Computed values

formula & space group & case & theory & remark & result \\
\hline
NiSi & #62 & Ni-rich by 0.2 at.% & r²SCAN + transition-state theory with r²SCAN vibrations & this method missed its lab check on diffusion in compounds; a lower path may exist & Arrhenius activation energy at 300 °C of the net-transport (not tracer) diffusivity of Ni (along c) 2.49 eV; log10 of the net-transport (not tracer) diffusivity of Ni in cm²/s at 100 °C (along c) -34.0; log10 of the net-transport (not tracer) diffusivity of Ni in cm²/s at 300 °C (along c) -22.5; log10 of the net-transport (not tracer) diffusivity of Ni in cm²/s at 400 °C (along c) -19.2; prefactor of the net-transport (not tracer) diffusivity of Ni (along c) 0.3 cm²/s; activation volume of the net-transport (not tracer) diffusivity of Ni (along c) 0.44 atomic volumes \\
AlNi & #221 & Al-rich by 0.2 at.% & PBEsol + transition-state theory with r²SCAN vibrations & the same calculation in r2SCAN missed its lab check on diffusion in compounds; a lower path may exist & Arrhenius activation energy at 300 °C of the net-transport (not tracer) diffusivity of Ni 2.68 eV; log10 of the net-transport (not tracer) diffusivity of Ni in cm²/s at 100 °C -38.2; log10 of the net-transport (not tracer) diffusivity of Ni in cm²/s at 300 °C -25.6; log10 of the net-transport (not tracer) diffusivity of Ni in cm²/s at 400 °C -22.1 \\
Ni2Al3 & P-3m1 & 0.2 at.% excess Ni & PBEsol + transition-state theory with r²SCAN vibrations & the same calculation in r2SCAN missed its lab check on diffusion in compounds; leaves out a mechanism that could be faster; a lower path may exist & Arrhenius activation energy at 300 °C of the net-transport (not tracer) diffusivity of Ni (in the basal plane) 2.50 eV; log10 of the net-transport (not tracer) diffusivity of Ni in cm²/s at 100 °C (in the basal plane) -36.5; log10 of the net-transport (not tracer) diffusivity of Ni in cm²/s at 300 °C (in the basal plane) -24.8; log10 of the net-transport (not tracer) diffusivity of Ni in cm²/s at 400 °C (in the basal plane) -21.5 \\
Al3Ni5 & #65 & 0.2 at.% off stoichiometry on the Ni-rich side, lattice constants a < b & PBEsol + transition-state theory with r²SCAN vibrations & the same calculation in r2SCAN missed its lab check on diffusion in compounds; a lower path may exist & Arrhenius activation energy at 300 °C of the net-transport (not tracer) diffusivity of Ni (along c) 3.09 eV; log10 of the net-transport (not tracer) diffusivity of Ni in cm²/s at 100 °C (along c) -41.8; log10 of the net-transport (not tracer) diffusivity of Ni in cm²/s at 300 °C (along c) -27.6; log10 of the net-transport (not tracer) diffusivity of Ni in cm²/s at 400 °C (along c) -23.5 \\